First-principles data

The vacancy–C complex (V_{O}–C_{O}) in alpha-alumina (charge -1, spin 1/2, about C1 symmetry, nucleus: Al with 4 O at 1.82 to 2.04 Å and 1 C at 1.88 Å, 3.63 Å from the atom with the most spin) was studied in r²SCAN on HSE06 geometries (remark: the isotropic part lacks core polarization), where its a_iso(²⁷Al) equals -22.5 MHz and its ²⁷Al anisotropic hyperfine constant b (A∥ = a + 2b) equals 4.09 MHz.